Calculated properties

## monoclinic SnICl in P2_1/c, #14
r2SCAN, of the electrons alone, at long wavelengths results
optical birefringence: 0.093
refr. index: 2.402

## monoclinic ordered Ta0.5Nb0.5OCl2 in Cm, #8
r2SCAN, of the electrons alone results
optical birefringence: 0.543
refr. index: 2.219

## NaBiF6 in R-3
r2SCAN, of the electrons alone, at long wavelengths results
optical birefringence: 0.016
refr. index: 1.468

## Na2SnF6 in P42/mnm
r2SCAN, of the electrons alone, at long wavelengths results
optical birefringence: 0.011
refr. index: 1.383

## hexagonal KAs4O6Cl in P6/mmm, #191
r2SCAN, of the electrons alone, at long wavelengths results
optical birefringence: 0.297
refr. index: 1.879

## cubic YNaFr2F6 in Fm-3m, #225
HSE06, of the electrons alone, at long wavelengths results
optical birefringence: 0.000
refr. index: 1.500

## CaPdTe in F-43m
r2SCAN, of the electrons alone, at long wavelengths results
optical birefringence: 0.000
refr. index: 3.316

## monoclinic BiBO3 in P2_1/c, #14
HSE06, of the electrons alone, at long wavelengths results
optical birefringence: 0.091
refr. index: 1.986

## tetragonal AgNaF4 in I4/mcm, #140
HSE06, of the electrons alone, at long wavelengths results
optical birefringence: 0.060
refr. index: 1.548

## K2TeS2 in Imm2
r2SCAN, of the electrons alone, at long wavelengths results
optical birefringence: 0.813
refr. index: 2.249

## orthorhombic Al2TaO8P in P222_1, #17
r2SCAN, of the electrons alone, at long wavelengths results
optical birefringence: 0.014
refr. index: 1.529

## trigonal Sn3SeI2Br2 in P-3m1, #164
r2SCAN, of the electrons alone results
optical birefringence: 0.726
refr. index: 2.845

## Pb(N3)Cl in P21/m
r2SCAN, of the electrons alone, at long wavelengths results
optical birefringence: 0.618
refr. index: 2.226

## demicheleite-(I) (BiSI) in Pnma, #62
r2SCAN, of the electrons alone results
optical birefringence: 0.649
refr. index: 2.948

## thenardite (Na2SO4) in Fddd, #70
r2SCAN, of the electrons alone, at long wavelengths results
optical birefringence: 0.015
refr. index: 1.486
measured: size of the birefringence 0.015 (thenardite, single crystal, at 589 nm), refractive index 1.477 (at 589 nm, 293 K)

## Ba2ZnSb2 in Ibam
r2SCAN, of the electrons alone, at long wavelengths results
optical birefringence: 0.359
refr. index: 3.187

## tetragonal Na2PdC4N4 in I-4, #82
HSE06, of the electrons alone, at long wavelengths results
optical birefringence: 0.206
refr. index: 1.502

## Pb2ThGe2O8 in R-3m
r2SCAN, of the electrons alone, at long wavelengths results
optical birefringence: 0.086
refr. index: 2.200

## monoclinic Ba7B16O31 in C2, #5
r2SCAN, of the electrons alone, at long wavelengths results
optical birefringence: 0.143

## orthorhombic LuSBr in Pmmn, #59
r2SCAN, of the electrons alone results
optical birefringence: 0.274
refr. index: 2.079

## rhombohedral InLiSe2 in R-3m, #166
r2SCAN, of the electrons alone, at long wavelengths results
optical birefringence: 0.248
refr. index: 2.710
measured: InLiSe2 (Pna21): refractive index 2.3486 (single crystal, at 1000 nm, greatest principal value, as-grown crystal, n_Z)

## tetragonal In2TlNaSe4 in I422, #97
r2SCAN, of the electrons alone, at long wavelengths results
optical birefringence: 0.209
refr. index: 2.724

## monoclinic K2RbF7 in C2/m, #12
r2SCAN, of the electrons alone results
optical birefringence: 0.655
refr. index: 1.629

## NaScS2 in R-3m
r2SCAN, of the electrons alone, at long wavelengths results
optical birefringence: 0.402
refr. index: 2.346

## tetragonal LaTeCl in P4/nmm, #129
r2SCAN, of the electrons alone, at long wavelengths results
optical birefringence: 0.236
refr. index: 2.738

## trigonal SrB6O10 in P3_1, #144
r2SCAN, of the electrons alone, at long wavelengths results
optical birefringence: 0.073
refr. index: 1.532

## orthorhombic ScOBr in Pmmn, #59
r2SCAN, of the electrons alone results
optical birefringence: 0.214
refr. index: 1.943

## monoclinic KNO2 in Cm, #8
r2SCAN, of the electrons alone, at long wavelengths results
optical birefringence: 0.227
refr. index: 1.453
measured: KNO2 (R-3m): refractive index 1.4 (at 589 nm, along c)

## monoclinic B2S2O9 in C2, #5
r2SCAN, of the electrons alone, at long wavelengths results
optical birefringence: 0.037
refr. index: 1.610

## BiRhSe in P213
r2SCAN, of the electrons alone, at long wavelengths results
optical birefringence: 0.000
refr. index: 5.190

## SbSCl in Pnma
r2SCAN, of the electrons alone, at long wavelengths results
optical birefringence: 0.640
refr. index: 2.572

## orthorhombic SnLa2Se4 in I2_12_12_1, #24
r2SCAN, of the electrons alone, at long wavelengths results
optical birefringence: 0.157
refr. index: 3.205